{"formula": "rock salt ScSe", "sg": "#225", "case": "+2% equibiaxial strain in (001)", "xc": "PBEsol", "density of states within about 0.2 eV of the Fermi level [states/eV per atom]": 0.627, "mean Fermi velocity [10⁵ m/s]": 6.371, "energy relative to the unstrained cell [meV/atom]": 11.37, "mean in-plane stress, positive in tension [GPa]": 4.332}
{"formula": "YFe2GeSi", "sg": "I4mm", "xc": "mBEEF", "remark": "doubtful: it relaxed to a cell whose proportions differ from the given one's by over 8%", "density of states within about 0.2 eV of the Fermi level [states/eV per atom]": 0.307, "spin polarisation near the Fermi level [%]": 7.16, "largest spin moment on one atom [μB]": 2.617}
{"formula": "monoclinic NbTa", "sg": "#11", "xc": "SCAN+rVV10", "density of states within about 0.2 eV of the Fermi level [states/eV per atom]": 1.346, "mean Fermi velocity [10⁵ m/s]": 4.386}
{"formula": "orthorhombic TiZr2HfN4", "sg": "#25", "xc": "rev-vdW-DF2", "density of states within about 0.2 eV of the Fermi level [states/eV per atom]": 0.370}
{"formula": "cubic LiRu2W", "sg": "#225", "case": "lattice fixed to that of WRu2Zn", "xc": "HSE06", "density of states within about 0.2 eV of the Fermi level [states/eV per atom]": 0.595, "mean Fermi velocity [10⁵ m/s]": 4.746}
{"formula": "tetragonal Pd2SrP2", "sg": "#139", "xc": "PBEsol", "density of states within about 0.2 eV of the Fermi level [states/eV per atom]": 0.365, "Drude plasma energy (mean over directions) [eV]": 4.979, "Drude plasma energy (in the basal plane) [eV]": 4.438, "Drude plasma energy (along c) [eV]": 5.915, "resistivity times mean free path, ρλ (mean over directions) [10⁻¹⁶ Ω m²]": 13.28, "resistivity times mean free path, ρλ (in the basal plane) [10⁻¹⁶ Ω m²]": 15.97}
{"formula": "rhombohedral Cd3SnSSe3", "sg": "#160", "case": "at a pressure of 1.5 GPa", "xc": "r2SCAN", "density of states within about 0.2 eV of the Fermi level [states/eV per atom]": 0.103}
{"formula": "hexagonal HgCdCs2Sb2", "sg": "#187", "case": "lattice fixed to that of Rb2CdHgSb2", "xc": "r2SCAN", "density of states within about 0.2 eV of the Fermi level [states/eV per atom]": 0.036}
{"formula": "L12 Ni3Cr", "sg": "#221", "case": "+2% strain applied along the [001] axis", "xc": "WC", "density of states within about 0.2 eV of the Fermi level [states/eV per atom]": 1.182, "mean Fermi velocity [10⁵ m/s]": 2.050, "spin polarisation near the Fermi level [%]": 77.34, "largest spin moment on one atom [μB]": 2.299}
{"formula": "orthorhombic MgCd2Se2Te", "sg": "#71", "xc": "HSE06", "density of states within about 0.2 eV of the Fermi level [states/eV per atom]": 0.036}
{"formula": "tetragonal Zn4RuMn", "sg": "#123", "xc": "PBEsol", "density of states within about 0.2 eV of the Fermi level [states/eV per atom]": 0.619, "spin polarisation near the Fermi level [%]": -17.45, "shear modulus (Hill average) [GPa]": 51.01, "Young's modulus (Hill average) [GPa]": 135.3, "elastic constant C11 [GPa]": 168.6, "elastic constant C12 [GPa]": 110.4}
{"formula": "rhombohedral Sc2GeC", "sg": "#160", "xc": "PBEsol", "density of states within about 0.2 eV of the Fermi level [states/eV per atom]": 0.330, "mean Fermi velocity [10⁵ m/s]": 5.129, "shear modulus (Hill average) [GPa]": 65.91, "Young's modulus (Hill average) [GPa]": 163.6, "elastic constant C11 [GPa]": 207.2, "elastic constant C12 [GPa]": 67.78}
{"formula": "Cu3Au-type Ir3V", "xc": "HSE12", "density of states within about 0.2 eV of the Fermi level [states/eV per atom]": 0.248, "mean Fermi velocity [10⁵ m/s]": 9.320}
{"formula": "tetragonal In2Zr3Si", "sg": "#123", "xc": "r2SCAN+SOC", "density of states within about 0.2 eV of the Fermi level [states/eV per atom]": 0.552}
{"formula": "TiRu2", "sg": "Fd-3m", "xc": "TPSS", "density of states within about 0.2 eV of the Fermi level [states/eV per atom]": 1.235}
{"formula": "orthorhombic GaAu2Y2", "sg": "#65", "xc": "LDA", "density of states within about 0.2 eV of the Fermi level [states/eV per atom]": 0.642}
{"formula": "monoclinic IrFe5", "sg": "#12", "xc": "r2SCAN", "density of states within about 0.2 eV of the Fermi level [states/eV per atom]": 0.508, "spin polarisation near the Fermi level [%]": -20.34, "largest spin moment on one atom [μB]": 2.949}
{"formula": "orthorhombic Pt3Rh", "sg": "#47", "xc": "LDA (VWN)", "density of states within about 0.2 eV of the Fermi level [states/eV per atom]": 1.874, "mean Fermi velocity [10⁵ m/s]": 3.197}
{"formula": "orthorhombic Rh3Pt", "sg": "#25", "case": "lattice fixed to that of PtAu3", "xc": "r2SCAN+SOC", "density of states within about 0.2 eV of the Fermi level [states/eV per atom]": 2.229, "mean Fermi velocity [10⁵ m/s]": 2.437}
{"formula": "tetragonal AlZnCuNi", "sg": "#99", "xc": "SCAN", "density of states within about 0.2 eV of the Fermi level [states/eV per atom]": 0.322, "mean Fermi velocity [10⁵ m/s]": 8.426}
{"formula": "tetragonal InCrHf2", "sg": "#123", "case": "+1.6% strain applied along the [100] axis", "xc": "OFR2", "density of states within about 0.2 eV of the Fermi level [states/eV per atom]": 0.652, "mean Fermi velocity [10⁵ m/s]": 3.228, "energy relative to the unstrained cell [meV/atom]": 1.736, "uniaxial stress, positive in tension [GPa]": 2.079}
{"formula": "orthorhombic CdPd", "sg": "#62", "xc": "HSE06", "density of states within about 0.2 eV of the Fermi level [states/eV per atom]": 0.340}
{"formula": "tetragonal Sc2SiSe", "sg": "#123", "xc": "HISS+SOC", "density of states within about 0.2 eV of the Fermi level [states/eV per atom]": 0.141}
{"formula": "tetragonal In2CuAgAu2", "sg": "#115", "xc": "PBEsol", "density of states within about 0.2 eV of the Fermi level [states/eV per atom]": 0.366}